formula; symmetry; method; HSE06 mean effective mass m* of the heavier charge carrier [m0]
Ga3PSe3; Pmn21; DFT-HSE06; 0.77